DFT results

InGaAl2Sb2As2 (Cm)
functional: DFT-PBEsol
ΔE_f: 0.0 eV per atom

Cu2MgSiO4 (C2/m)
functional: PBE0
mean atomic volume: 10 Å³ per atom

Ag2MgSe4Sn (I-42m, no. 121)
functional: HSEsol
computed electronic band gap: 1.0 eV

AgAlO2 (silver aluminate) (Pna21, no. 33), +4.5% [001] uniaxial strain
functional: DFT-r2SCAN
ε_s: 10

AuInTe4 (C2/m, no. 12), (001) in-plane biaxial strain of -1.5%
functional: DFT-PBEsol
DOS near E_F (about ±0.2 eV): 0.500 states/eV per atom
elastic strain energy: 5.521 meV atom⁻¹
average of the two in-plane principal stresses (tension taken as positive): -2.171 GPa

Cd2HgS4Zn (P3m1, no. 156)
functional: GLLB-SC
hole effective mass (harmonic mean over directions): 0.372 m0

TaW2Ti (C2/m)
functional: SevenNet-l3i5 (machine-learned potential)
lowest zone-center optical phonon frequency (negative if imaginary): 84.05 cm-1

half-Heusler HfIrAs (F-43m)
functional: DFT-PBEsol
speed of sound (longitudinal, polycrystalline): 4.449 km/s
transverse acoustic velocity v_T in polycrystalline form: 2.188 km/s
Debye temperature derived from elastic moduli: 276.2 K

Be2KLiP2 (C2/m, no. 12)
functional: AFQMC
crystal binding energy relative to isolated atoms: 3.367 eV per atom

CdSSe2Zn2 (Cc, no. 9)
functional: Stillinger-Weber (force field)
mean atomic volume: 23 Å³ per atom

ZrTe2 (R-3m), +0.5% biaxial strain in the (0001) plane
functional: BEEF-vdW
DOS near E_F (about ±0.2 eV): 0.289 states/eV per atom
avg. Fermi velocity v_F: 4.131 10⁵ m/s
elastic strain energy: 0.162 meV atom⁻¹
average of the two in-plane principal stresses (tension taken as positive): 0.295 GPa

CsRbSbF5 (Amm2)
functional: DFT-r2SCAN
computed electronic band gap: 5.3 eV

AgBr4FeNa (P2/m, no. 10)
functional: DFT-HSE06
ΔE_f: -1.1 eV per atom

Au8TaTi (Cmmm, no. 65)
functional: DFT-PBEsol
remark: without LO-TO splitting
top zone-centre optical mode: 249 cm-1

Al2PBi (I-42d)
functional: DFT-PBEsol
remark: without LO-TO splitting
top zone-centre optical mode: 418 cm-1

CsO8RbS2Sr (R3m, no. 160), with the lattice vectors of CsRbSrSe2O8
functional: DFT-PBEsol
lowest zone-center optical phonon frequency (negative if imaginary): -54.99 cm-1
average high-frequency dielectric constant: 2.575
n_avg (long-wavelength limit, mean over directions): 1.605
linear birefringence (e-ray index minus o-ray index): -0.021